formula & case & functional & remark & initial-state chemical shift of the Ga 1s binding energy from its mean in the defect-free film [eV] & Ga 1s binding energy shift in the initial-state approximation, relative to the same atom without the defect [eV] \\
\hline
amorphous-phase Ga$_2$O$_3$ & Ga atom (bonded to 4 O; 3.38 Å from the defect) at an O vacancy holding one H (charge +1; as H on metal; the missing O was bonded to 3 Ga; nearest metals Ga at 1.7 Å, Ga at 2.1 Å, Ga at 2.3 Å, Ga at 3.3 Å and Ga at 3.3 Å) & r2SCAN & not checked against measurements; a learned potential made the glass; without the cell's charged background, about 0.2 eV higher per unit of positive charge; with the core hole its sign may differ & 0.21 & -0.17 \\
amorphous In-Ga oxide (In:Ga = 1:5) & Ga atom (bonded to 4 O; 3.66 Å from the defect) at interstitial H (charge +1; as a hydroxyl; nearest metals Ga at 2.3 Å, In at 2.4 Å, Ga at 2.5 Å, In at 2.7 Å and Ga at 2.8 Å) & r2SCAN & not checked against measurements; a learned potential made the glass; without the cell's charged background, about 0.2 eV higher per unit of positive charge; with the core hole its sign may differ & 0.18 & 0.13 \\
amorphous gallium zinc oxide with an atomic Ga:Zn ratio of 5:1 & Ga atom (bonded to 4 O and 1 H; to 4 O without the defect; 1.78 Å from the defect) at an O vacancy holding one H (charge -1; as H on metal; the missing O was bonded to 2 Ga and 1 Zn; nearest metals Ga at 1.4 Å, Ga at 1.8 Å, Zn at 2.8 Å, Ga at 3.2 Å and Ga at 3.3 Å) & r2SCAN & not checked against measurements; a learned potential made the glass; metals trap two of the electrons; without the cell's charged background, about 0.2 eV higher per unit of positive charge; with the core hole its sign may differ & -0.03 & -0.18 \\
amorphous gallium zinc oxide with an atomic Ga:Zn ratio of 1:1 & Ga atom (bonded to 4 O; 2.25 Å from the defect) at an O vacancy (charge +2; the missing O was bonded to 3 Ga; nearest metals Ga at 1.8 Å, Ga at 1.8 Å, Ga at 2.3 Å, Zn at 3.3 Å and Zn at 3.4 Å) & r2SCAN & not checked against measurements; a learned potential made the glass; includes a lasting rearrangement of the glass; without the cell's charged background, about 0.2 eV higher per unit of positive charge; with the core hole its sign may differ & 0.33 & -0.20 \\
a-InGaZnO (In:Ga:Zn = 1:4:1) & Ga atom (bonded to 4 O; 2.21 Å from the defect) at an O vacancy (charge 0; the missing O was bonded to 3 Ga; nearest metals Ga at 2.2 Å, Ga at 2.3 Å, Ga at 2.3 Å, Zn at 2.8 Å and Ga at 3.1 Å) & r2SCAN & not checked against measurements; a learned potential made the glass; includes a lasting rearrangement of the glass; with the core hole its sign may differ & 0.35 & -0.02 \\
amorphous In-Ga-Zn oxide (In:Ga:Zn = 2:1:3) & Ga atom (bonded to 4 O; 3.24 Å from the defect) at interstitial H (charge +1; as a hydroxyl; nearest metals Ga at 2.4 Å, Zn at 2.6 Å, Zn at 2.7 Å, In at 2.7 Å and Ga at 3.0 Å) & r2SCAN & not checked against measurements; a learned potential made the glass; without the cell's charged background, about 0.2 eV higher per unit of positive charge; with the core hole its sign may differ & -0.37 & -0.05 \\
amorphous Ga-Zn oxide (Ga:Zn = 2:1) & Ga atom (bonded to 4 O and 1 H; to 4 O without the defect; 1.82 Å from the defect) at an O vacancy with one H 2.3 Å away (charge -1; as H on metal; the missing O was bonded to 2 Ga and 1 Zn; the metals nearest to the vacant site are Zn at 1.2 Å, Ga at 1.7 Å, Ga at 2.5 Å, Ga at 3.0 Å and Ga at 3.1 Å) & r2SCAN & not checked against measurements; a learned potential made the glass; metals trap two of the electrons; without the cell's charged background, about 0.2 eV higher per unit of positive charge; with the core hole its sign may differ & -0.18 & -0.09 \\
a-InGaZnO (In:Ga:Zn = 3:1:1) & Ga atom (with a share of the trapped electrons; neighbours O at 1.86, 1.90 and 1.92 Å; nearest metal In at 2.66 Å; 1.82 Å from the defect) at an O vacancy (charge 0; the missing O was bonded to 2 In and 1 Ga; nearest metals In at 1.4 Å, Ga at 1.8 Å, In at 2.9 Å, In at 3.3 Å and Zn at 3.5 Å) & r2SCAN & not checked against measurements; a learned potential made the glass; includes a lasting rearrangement of the glass; with the core hole its sign may differ & 0.48 & 0.30 \\